First-principles data

- wurtzite AlN (space group P63mc), C on Al's site, charge 0, spin 1/2, about Cs symmetry, nucleus: Al with 4 N at 1.87 to 2.00 Å, 3.08 Å from the atom with the most spin, mean of 2 alike: DD-PBE0 on HSE06 geometries (remark: the isotropic part lacks core polarization) isotropic ²⁷Al HFCC 20.2 MHz, ²⁷Al dipolar hyperfine coupling b (A∥ = a_iso + 2b) 1.67 MHz
- sapphire (alumina), arsenic at the aluminum position (As_Al), charge +1, spin 1/2, about C3 symmetry, nucleus: Al with 6 O at 1.83 to 1.98 Å, 3.53 Å from the atom with the most spin, mean of 3 alike: DD-PBE0 on HSE06 geometries (remark: this charge is never the stable one; the isotropic part lacks core polarization) isotropic ²⁷Al HFCC 0.98 MHz, ²⁷Al dipolar hyperfine coupling b (A∥ = a_iso + 2b) 0.77 MHz